MoO₂Br₂ + O₂ + H₂ thermal ALD of Mo on an Mo(321) substrate, reactants dosed in the order listed, doses: 10 Pa for 2 s then 100 Pa for 10 s then 100 Pa for 10 s, with 5 s purges
functional: a mean-field microkinetic model on RPBE//rev-vdW-DF2 (worse than guessing on published processes)
remark: this model missed its lab check; every site acts as a step edge in the model; saturation is unsure, as dense layers rebuild the surface; no growth of Mo, with solid Mo4O11 favoured; that may be false, as this functional puts deposition too far uphill
net per-cycle Mo growth at 100 °C: 0.00 atoms/nm²
net per-cycle Mo growth at 200 °C: 0.00 atoms/nm²
net per-cycle Mo growth at 300 °C: 0.00 atoms/nm²
net per-cycle Mo growth at 400 °C: -0.0076 atoms/nm²

pre-reactive complex of WO₂Cl₂ and CH₃OH in their gas-phase addition to form WO(CH₃O)(OH)Cl₂, 2S+1 = 1
functional: ωB97M-V//ωB97X-D3(BJ)
remark: not checked against measurements
relative enthalpy at 298 K (vs. separated reactants): -53.7 kJ/mol

a-InGaZnO₄ obtained at a quenching rate of 3 K ps⁻¹, O atom (of those within 4 Å) whose 1s level changes most at an O vacancy holding one H (charge +1)
functional: r2SCAN
remark: such values missed their lab check; a learned potential made the glass; some sites include a lasting rearrangement of the glass
mean magnitude of the ¹⁷O quadrupolar coupling constant C_Q over 21 sites: 3.64 MHz
lowest absolute value of C_Q(¹⁷O) across 21 sites: 1.83 MHz
¹⁷O NMR quadrupolar coupling magnitude abs(C_Q), highest of 21 sites: 6.28 MHz
standard deviation (1σ) of the magnitude of the ¹⁷O quadrupolar coupling constant C_Q over 21 sites: 1.22 MHz
absolute value of C_Q(¹⁷O), averaged over the 3 sites with 2 In + 1 Ga coordination: 3.77 MHz
absolute value of C_Q(¹⁷O), averaged over the 3 sites with 1 In + 2 Ga coordination: 5.03 MHz

polar dissociation of an isolated Co(CO)(NO)(N₂) molecule to Co(NO)(N₂)⁻ and CO⁺ by electron impact
functional: B2GP-PLYP-D3(BJ)//ωB97X-D3(BJ)
remark: not checked against measurements
0 K thermochemical threshold energy: 14.23 eV